First-principles data

We ran PBEsol on HSE06 geometries on a nearest-neighbor O_i–N_Si pair in Si (charge 0, spin 1/2, about C1 symmetry, nucleus: Si with 3 Si at 2.32 to 2.33 Å, with the most spin) (remark: the isotropic part lacks core polarization) and found that its ²⁹Si a_iso is -164 MHz and its axial component b of the ²⁹Si hyperfine tensor (A∥ = a + 2b) is -47.9 MHz.
We ran PBEsol on HSE06 geometries on a nearest-neighbor V_C–As_Si pair in 4H-SiC (space group P63mc) (4H polytype, charge +2, spin 1/2, on the hexagonal site of C and the hexagonal site of Si, about C3v symmetry, nucleus: Si with 4 C at 1.87 to 1.93 Å, 5.33 Å from the atom with the most spin, mean of 6 alike) (remark: the isotropic part lacks core polarization) and found that its ²⁹Si a_iso is -3.58 MHz and its axial component b of the ²⁹Si hyperfine tensor (A∥ = a + 2b) is -0.24 MHz.